Simulation summary

Q: What does r2SCAN+rVV10 give for NH2/Ge(100)-(2×1) with SH and H on opposite ends of each dimer and every SH on the same side of the row (0.78 intact molecules per nm²) (remark: at best metastable, as a reacted form is lower in r2SCAN+rVV10; a bond of the surface opens)?
A: The shortest interfacial N-Ge bond, adsorbate N to substrate Ge is 1.88 Å, the length of the shortest S-H···N H-bond, measured from the surface H atom to the acceptor is 1.92 Å and the maximum adsorption-induced N–H bond length change is -0.010 Å.